DFT results

At the HSE level, ScNbFeSiGe (Cm) shows a theoretical E_g of 0.00 eV.
According to r²SCAN, Ga3AlAs4 (P3m1) has a volume per atom of 22.8 Å³ per atom.